DFT results

| formula | space group | system | method | remark | result |
|---|---|---|---|---|---|
| CaAg₂Se₂ (calcium silver selenide) | P3̄m1, trigonal | - | r2SCAN | - | directionally averaged hole effective mass (harmonic mean) 0.631 m_0 |
| Mg3Zn4S2Se5 | R3m | As substituting for S (next to 4 Zn), 1 in 6 | HSE06 | - | computed largest spacing between adjacent energy levels near the Fermi level 1.387 eV; computed E_LUMO − E_HOMO 0.787 eV; net μ_spin per cell 1 Bohr magnetons; max. atomic spin moment ms 0.352 Bohr magnetons |
| NbMnFeAl intermetallic | F4̄3m, cubic | - | optB86b-vdW | - | density of electronic states g(E) within roughly 0.4 eV on either side of the Fermi level 0.936 states/eV per atom; spin polarization near EF -52.52 %; max. atomic spin moment ms 0.667 Bohr magnetons |
| Sn₂Si₄C₃Ge₃ | Pm, monoclinic | neutral Si antisite on the Sn site (next to 1 C), 24 atoms per supercell, pure elements as reference | LDA | doubtful: it includes the strain energy of another functional's geometry | formation enthalpy -0.62 eV |